V_O with 2 added F near the a-SiO₂/a-InGaZnO₄ interface, at a depth of 5.6 Å in amorphous SiO₂ from interface 1
functional: TASK
remark: one site in one model; one charge is only metastable; the defect moves or rebonds away from this site; the same calculation in HSE06 missed its lab check
transition level above valence band of amorphous InGaZnO4 (+2/+1): -1.19 eV